Simulation summary

Hf4InC2As (space group No. 187) | PET-MAD-S 1.6 (machine-learned potential) (remark: without LO-TO splitting) | ω_max(Γ): 551 cm^-1
Ag2In4AsPTe4 (space group C222) | GGA-PBEsol (remark: doubtful: it relaxed to a cell whose proportions differ from the given one's by over 8%) | transverse acoustic velocity v_T in polycrystalline form: 1.730 km/s | elastic-constant Debye temperature T_D: 184.5 K
WMnFeAl (110) (space group No. 216), 4.1 Å thick layer | MACE-MPA-0 (machine-learned potential) | surface energy per unit area: 2.27 J m⁻²
Li2TlAlSe4 (space group No. 82) | HSE | theoretical widest band gap in the vicinity of the Fermi level: 2.414 eV | theoretical highest occupied to lowest unoccupied eigenvalue gap: 2.414 eV
Co4PdNi (110) (space group No. 38), 4.3 Å thick layer | GGA-PBEsol | surface energy per unit area: 2.58 J m⁻²
Ti2AlO5 (space group Cmcm), (001) surface, 14.5 Å film | GGA-PBEsol | WF: 3.05 eV
In4GaP4As (100) (space group No. 119), 4.1 Å thick layer | HSE | theoretical energy band gap: 2.00 eV
LaNiO3 (010) (space group No. 15), 5.4 Å thick layer | HSE | largest atomic spin magnetic moment: 0.940 μ_B
VIr3 (space group No. 221), In atom occupying an Ir lattice site (In_Ir), 1 out of 24 | GGA-PBEsol | electronic DOS in a window of about ±0.4 eV centered on the Fermi energy: 0.724 states/eV per atom
Nb5Al3 (space group I4/mcm), (101) surface, 6.8 Å film | GGA-PBEsol | theoretical energy band gap: 0.00 eV
NaAuI3 (space group No. 12) | PET-MAD-S 1.6+D3(BJ) (machine-learned potential) | lowest ω_opt(Γ) (< 0 if imaginary): 21.94 cm^-1
Sc6Sb3AsSe2 (space group C2/m) | HSE | electronic DOS in a window of about ±0.4 eV centered on the Fermi energy: 0.316 states/eV per atom
Pd8Al15Co (space group No. 216) | r²SCAN | cell length a: 11.79 Å
CuAlSeTe (space group No. 9) | BLYP | hole effective mass (harmonic mean over directions): 0.302 m_e
monoclinic dysprosium niobate | HSEsol (remark: doubtful) | hole effective mass (harmonic mean over directions): 5.609 m_e
RhSn2 (101) (space group No. 140), 4.2 Å thick layer | HISS (remark: doubtful: it includes the strain energy of another functional's geometry) | surface energy per unit area: 0.95 J m⁻²
PbCdSnTe3 (010) (space group No. 44), 12.6 Å thick layer | PET-OMAD-S (machine-learned potential) | surface energy per unit area: 0.16 J m⁻²
CsCl-type PdAl, Pt atom occupying an Al lattice site (PtAl), with 6.25% platinum | SOGGA | electronic DOS in a window of about ±0.4 eV centered on the Fermi energy: 0.303 states/eV per atom
EuIrSn2 (001) (space group No. 63), 3.7 Å thick layer | HSE | net magnetic moment μ: 1.91 μ_B/atom
W2S3Te (space group No. 8) | HISS | theoretical min. direct gap: 1.955 eV | hole effective mass (harmonic mean over directions): 0.724 m_e
BaSn2Te3 (space group No. 26) | GGA-PBEsol | mean atomic volume: 34.1 Å3/atom
HfZr2MoC4 (space group No. 12) | PET-OMat-S (machine-learned potential) | K_0: 246 GPa
CoPtCu (110) (space group No. 99), 3.8 Å thick layer | SevenNet-0 (machine-learned potential) | surface energy per unit area: 1.79 J m⁻²
CsMnBiCl6 (11-20) (space group No. 149), 6.8 Å thick layer | HSE | surface energy per unit area: 0.09 J m⁻²